Computed values

Within DFT (LDA), MoWIrCu [No. 22] is found to have a density of states within about 0.4 eV of the Fermi level of 0.941 states/eV per atom.
Ti6N [P-31m] (+0.5% biaxial strain in the (0001) plane) was studied in PBEsol+DMFT, where its calculated band gap equals 0.0 eV.